| Compound | Symmetry | System | Theory | Density of states within about 0.4 eV of the Fermi energy [states/eV per atom] |
|---|---|---|---|---|
| tetragonal SnSi$_4$CGe$_4$ | I$\bar{4}$m2 | neutral interstitial Sn (Sn$_\text{i}$), 50-atom simulation cell | BLYP | 0.212 |